1. FeRuO4 (I41md), start: HSE06: DFT (HSE06) HSE06 generalized Kohn–Sham gap underlying the G₀W₀ calculation 1.52 eV
2. monoclinic Cu1 F8 Mo2 (P2/m), start: HSE06: DFT (HSE06) HSE06 generalized Kohn–Sham gap underlying the G₀W₀ calculation 1.99 eV